compound & case & method & remark & net Cu atom uptake per ALD cycle at 100 °C [atoms/nm²] & net Cu atom uptake per ALD cycle at 200 °C [atoms/nm²] & net Cu atom uptake per ALD cycle at 300 °C [atoms/nm²] & net Cu atom uptake per ALD cycle at 400 °C [atoms/nm²] \\
\hline
AB thermal ALD cycle for Cu on Cu(111) with A = Cu(P(CH$_3$)$_3$)(acac) and B = O$_3$ & doses: 10 Pa for 2 s then 100 Pa for 10 s, with 5 s purges, acac: acetylacetonate & a mean-field microkinetic model on optB88-vdW//rev-vdW-DF2 (worse than guessing on published processes) & this model missed its lab check; the growth of metal is probably false, as such processes give oxides; the model has no sink for the precursor's carbon, so any that stays limits growth; saturation is unsure, as dense layers rebuild the surface; unlimited, CVD-like growth from an endless supply of gas, with solid C favoured & 2000 & 74000 & 2800 & 680 \\